Simulation summary

| crystal | system | functional | remark | result |
|---|---|---|---|---|
| In-Ga-Zn oxide (amorphous, 1:2:1 metal atomic ratio) | O atom (bonded to 1 In, 1 Ga and 1 Zn at 1.90 to 2.10 Å), quenched sample no. 5, free of defects | r²SCAN with semicore states | such values missed their lab check; a learned potential made the glass | C_Q (e²qQ/h) of ¹⁷O 4.61 MHz |
| In-Ga-Zn oxide (amorphous, 2:1:3 metal atomic ratio) | O atom (bonded to 1 Ga and 3 Zn; 2.79 Å from the defect) at interstitial H (charge -1; as H on metal; nearest metals Ga at 1.6 Å, In at 2.1 Å, In at 2.9 Å, Zn at 3.4 Å and Ga at 3.7 Å) | r2SCAN | such values missed their lab check; a learned potential made the glass; usually not the lowest form at this charge; includes a lasting rearrangement of the glass | C_Q (e²qQ/h) of ¹⁷O -2.54 MHz; quadrupole asymmetry parameter η 0.73 |
| amorphous In-Ga-Zn oxide (In:Ga:Zn = 1:1:4) | O atom (bonded to 1 In and 3 Zn; 3.43 Å from the defect) at an O vacancy holding one H (charge -1; as H on metal; the missing O was bonded to 1 Ga and 2 Zn; nearest metals Ga at 1.6 Å, Zn at 1.7 Å, Zn at 2.3 Å, Zn at 3.1 Å and Zn at 3.2 Å) | HSE06 on r²SCAN geometries | such values missed their lab check; a learned potential made the glass; metals trap two of the electrons, and in HSE06 such forms are almost never as stable as charge +1 | C_Q (e²qQ/h) of ¹⁷O 3.95 MHz |
| Ga-Zn-O in the amorphous phase (Ga:Zn at. ratio 1:1) | O atom (bonded to 1 Ga and 3 Zn; 3.52 Å from the defect) at an O vacancy holding two H (charge 0; as two H on metals; the missing O was bonded to 2 Ga and 1 Zn; nearest metals Ga at 1.7 Å, Ga at 2.9 Å, Ga at 3.1 Å, Zn at 3.6 Å and Ga at 3.7 Å) | HSE06 on r²SCAN geometries | such values missed their lab check; a learned potential made the glass; includes a lasting rearrangement of the glass | C_Q (e²qQ/h) of ¹⁷O -3.65 MHz |
| melt-quenched amorphous InGaZnO4 (quench rate 3 K/ps) | O atom (bonded to 1 Ga and 2 Zn at 1.81 to 2.04 Å), quenched sample no. 6, free of defects | LAK on r²SCAN geometries | such values missed their lab check; a learned potential made the glass | C_Q (e²qQ/h) of ¹⁷O -5.42 MHz |
| Ga-Zn-O in the amorphous phase (Ga:Zn at. ratio 5:1) | O atom (bonded to 3 Ga; 3.18 Å from the defect) at interstitial H (charge -1; as a hydroxyl; nearest metals Ga at 2.4 Å, Ga at 2.5 Å, Ga at 2.9 Å, Ga at 3.0 Å and Ga at 3.2 Å) | r2SCAN | such values missed their lab check; a learned potential made the glass; metals trap two of the electrons; includes a lasting rearrangement of the glass | C_Q (e²qQ/h) of ¹⁷O 5.29 MHz; quadrupole asymmetry parameter η 0.41 |
| amorphous In-Ga-Zn oxide (In:Ga:Zn = 5:1:6) | O atom (bonded to 4 In; 3.09 Å from the defect) at an O vacancy holding one H (charge +1; as H on metal; the missing O was bonded to 2 In and 2 Zn; nearest metals Zn at 1.7 Å, In at 2.0 Å, In at 2.6 Å, Zn at 2.8 Å and Zn at 3.0 Å) | HSE06 on r²SCAN geometries | such values missed their lab check; a learned potential made the glass; the sign means little, as η is near 1 | C_Q (e²qQ/h) of ¹⁷O -2.10 MHz |
| In-Ga-Zn oxide (amorphous, 1:1:2 metal atomic ratio) | O atom (bonded to 2 Ga and 1 Zn; 2.74 Å from the defect) at interstitial H (charge +1; as a hydroxyl; nearest metals Zn at 2.4 Å, Zn at 2.6 Å, Ga at 2.6 Å, In at 2.8 Å and Ga at 2.8 Å) | r2SCAN | such values missed their lab check; a learned potential made the glass | C_Q (e²qQ/h) of ¹⁷O 5.52 MHz; quadrupole asymmetry parameter η 0.24 |
| In-Ga-O in the amorphous phase (In:Ga at. ratio 1:2) | O atom (bonded to 1 In and 2 Ga at 1.83 to 2.20 Å), quenched sample no. 4, free of defects | LAK on r²SCAN geometries | such values missed their lab check; a learned potential made the glass | C_Q (e²qQ/h) of ¹⁷O 4.08 MHz |
| amorphous In-Ga oxide (In:Ga = 2:1) | O atom (bonded to 1 In and 2 Ga; 3.84 Å from the defect) at an O vacancy (charge +2; the missing O was bonded to 2 In and 1 Ga; nearest metals Ga at 2.6 Å, In at 2.6 Å, In at 2.8 Å, In at 3.2 Å and In at 3.4 Å) | HSE06 on r²SCAN geometries | such values missed their lab check; a learned potential made the glass; includes a lasting rearrangement of the glass | C_Q (e²qQ/h) of ¹⁷O -3.09 MHz |
| In-Zn-O in the amorphous phase (In:Zn at. ratio 1:2) | O atom (bonded to 1 In and 3 Zn; to 4 Zn without the defect; 2.73 Å from the defect) at an O vacancy (charge +2; the missing O was bonded to 3 In and 1 Zn; nearest metals In at 2.2 Å, Zn at 2.2 Å, In at 2.5 Å, In at 2.5 Å and Zn at 3.2 Å) | HSE06 on r²SCAN geometries | such values missed their lab check; a learned potential made the glass; includes a lasting rearrangement of the glass | C_Q (e²qQ/h) of ¹⁷O 2.84 MHz |
| In-Ga-Zn oxide (amorphous, 2:1:2 metal atomic ratio) | O atom (bonded to 2 In, 1 Ga and 1 Zn at 2.01 to 2.27 Å), quenched sample no. 5, free of defects | LAK on r²SCAN geometries | such values missed their lab check; a learned potential made the glass; the sign means little, as η is near 1 | C_Q (e²qQ/h) of ¹⁷O -1.78 MHz |
| In-Ga-Zn oxide (amorphous, 3:2:1 metal atomic ratio) | O atom (of a hydroxyl; neighbours In at 2.17 Å (which has 6 O), In at 2.19 Å (6 O), In at 2.34 Å (5 O); H at 0.992 Å; 0.99 Å from the defect) at interstitial H (charge -1; as a hydroxyl; nearest metals In at 2.5 Å, In at 2.6 Å, Ga at 2.6 Å, In at 2.6 Å and In at 2.8 Å) | r2SCAN | such values missed their lab check; a learned potential made the glass; it may ionize in a larger cell; metals trap two of the electrons, and in HSE06 such forms are almost never as stable as charge +1 | C_Q (e²qQ/h) of ¹⁷O -4.35 MHz; quadrupole asymmetry parameter η 0.49 |
| Ga-Zn-O in the amorphous phase (Ga:Zn at. ratio 2:1) | O atom (bonded to 3 Ga; 2.99 Å from the defect) at an O vacancy (charge 0; the missing O was bonded to 2 Ga and 1 Zn; nearest metals Ga at 1.4 Å, Ga at 1.7 Å, Zn at 2.1 Å, Ga at 3.5 Å and Ga at 3.8 Å) | r2SCAN | such values missed their lab check; a learned potential made the glass | C_Q (e²qQ/h) of ¹⁷O 4.69 MHz; quadrupole asymmetry parameter η 0.67 |
| In-Ga-O in the amorphous phase (In:Ga at. ratio 1:5) | O atom (bonded to 2 Ga; 3.24 Å from the defect) at an O vacancy holding one H (charge -1; as H on metal; the missing O was bonded to 1 In and 2 Ga; nearest metals Ga at 1.3 Å, Ga at 1.8 Å, In at 2.4 Å, Ga at 3.1 Å and Ga at 3.6 Å) | r2SCAN | such values missed their lab check; a learned potential made the glass; the structure isn't a minimum in HSE06; it may ionize in a larger cell; metals trap two of the electrons, and in HSE06 such forms are almost never as stable as charge +1 | C_Q (e²qQ/h) of ¹⁷O -5.41 MHz; quadrupole asymmetry parameter η 0.57 |
| In-Ga-Zn oxide (amorphous, 2:3:1 metal atomic ratio) | O atom (bonded to 2 Ga and 1 Zn; 1.70 Å from the defect) at interstitial H (charge +1; as a hydroxyl; nearest metals Ga at 2.6 Å, Ga at 2.6 Å, In at 2.7 Å, Zn at 2.8 Å and Ga at 2.8 Å) | LAK on r²SCAN geometries | such values missed their lab check; a learned potential made the glass; includes a lasting rearrangement of the glass | C_Q (e²qQ/h) of ¹⁷O 3.48 MHz |